Computed values

PBEsol ΔSCF on HSE06 geometries run on a-HfO2-coated a-InGaZn4O7, O atom (bonded to 1 Ga at 1.85 Å, 1 Zn at 1.96 Å and 1 In at 2.17 Å; 2.3 Å into the amorphous InGaZn4O7 from the interface) in a stack (remark: atoms' shifts narrowly missed their lab check; one small model of the interface) finished: core-level O 1s binding-energy shift (relative to the mean line inside the amorphous InGaZn4O7) = 0.04 eV, initial-state part of the O 1s shift (relative to the mean line inside the amorphous InGaZn4O7) = -0.02 eV, final-state (screening) part of the O 1s shift (relative to the mean line inside the amorphous InGaZn4O7) = 0.06 eV
r2SCAN ΔSCF run on a-InGaO (In:Ga = 1:1), O atom (neighbours Ga at 1.87 Å (which has 4 O), Ga at 1.88 Å (4 O), Ga at 1.91 Å (3 O); 3.16 Å from the defect) at an O vacancy (charge 0; the missing O was bonded to 2 In and 1 Ga; nearest metals Ga at 1.5 Å, In at 1.7 Å, In at 2.7 Å, Ga at 3.1 Å and Ga at 3.2 Å) (remark: not checked against measurements; a learned potential made the glass) finished: core-level O 1s binding-energy shift (relative to its element's mean in the defect-free film) = 0.61 eV
LAK ΔSCF on r2SCAN geometries run on W(001)/orthorhombic Hf0.5Zr0.5O2/W(001) stack with 6.0 extra O atoms per nm², O atom (bonded to 2 W at 2.07 to 2.54 Å and 2 Zr at 2.09 to 2.18 Å; 1.7 Å into the orthorhombic Hf0.5Zr0.5O2 from the electrode's outer plane that the polarization points towards) in a stack (remark: atoms' shifts narrowly missed their lab check; one small model of the interface; the stack has a lower, rebuilt form; the shift's zero is unsure by a few tenths of an eV) finished: core-level O 1s binding-energy shift (relative to the mean line 3 to 5.5 Å from the metal in the orthorhombic Hf0.5Zr0.5O2) = -0.07 eV
HSE06 ΔSCF run on HfO2/SiO2 (IL)/Si(001), O atom (bonded to 2 Si at 1.60 to 1.70 Å with an angle of 152°; 2.3 Å from the defect's centre; 1.0 Å into the amorphous SiO2 from the Si/SiO2 interface at the channel's upper face) at interstitial H (charge -1; 0.9 Å into the amorphous SiO2 from the Si/SiO2 interface at the channel's upper face) in a stack (remark: atoms' shifts narrowly missed their lab check; one small model of the interface) finished: core-level O 1s binding-energy shift (relative to the same atom without the defect) = -1.08 eV
LAK ΔSCF on r2SCAN geometries run on low-density non-crystalline InGaZnO4 (mass density 5.53 g/cm³), O atom (of a hydroxyl; neighbours Zn at 2.19 Å (which has 4 O), In at 2.20 Å (5 O), In at 2.28 Å (6 O); H at 0.971 Å; 0.97 Å from the defect) at an O vacancy holding two H (charge +2; as one H on metal and a hydroxyl; the missing O was bonded to 1 In and 2 Ga; nearest metals Ga at 1.7 Å, In at 2.2 Å, Ga at 2.5 Å, Zn at 3.0 Å and Ga at 3.5 Å) (remark: a learned potential made the glass; without the cell's charged background, about 0.2 eV higher per unit of positive charge) finished: core-level O 1s binding-energy shift (relative to its element's mean in the defect-free film) = 2.16 eV
r2SCAN ΔSCF run on amorphous 2:1:2 indium-gallium-zinc oxide, O atom (neighbours Ga at 1.84 Å (which has 4 O), Ga at 1.90 Å (3 O), In at 2.10 Å (5 O); 2.87 Å from the defect) at an O vacancy holding one H (charge -1; as H on metal; the missing O was bonded to 2 Ga and 1 Zn; nearest metals Zn at 1.7 Å, Ga at 1.8 Å, Ga at 2.6 Å, Zn at 2.9 Å and In at 3.2 Å) (remark: not checked against measurements; a learned potential made the glass; it may ionize in a larger cell; metals trap two of the electrons, and in HSE06 such forms are almost never as stable as charge +1; includes a lasting rearrangement of the glass; without the cell's charged background, about 0.2 eV higher per unit of positive charge) finished: core-level O 1s binding-energy shift (relative to its element's mean in the defect-free film) = 0.12 eV
LAK ΔSCF on r2SCAN geometries run on amorphous 3:1:1 indium-gallium-zinc oxide, O atom (neighbours Ga at 1.94 Å (which has 4 O), In at 2.07 Å (5 O), In at 2.24 Å (5 O), In at 2.39 Å (6 O); 2.27 Å from the defect) at an O vacancy holding one H (charge +1; as H on metal; the missing O was bonded to 2 In and 1 Ga; nearest metals Ga at 1.6 Å, In at 2.2 Å, In at 2.6 Å, In at 3.2 Å and In at 3.6 Å) (remark: not checked against measurements; a learned potential made the glass; without the cell's charged background, about 0.2 eV higher per unit of positive charge) finished: core-level O 1s binding-energy shift (relative to its element's mean in the defect-free film) = 0.81 eV
RPBE ΔSCF on r2SCAN+rVV10 geometries run on bare RuAl(110), O atom (bonded to C, and to Ru of the surface; one of 2 alike) of intact adsorbed CoCp(CO)2, coverage 1.00 per nm² (remark: not checked against measurements) finished: core-level O 1s binding-energy shift (relative to O bonded to C in gaseous CoCp(CO)2, after adding the adsorbate-free surface's work function) = -3.42 eV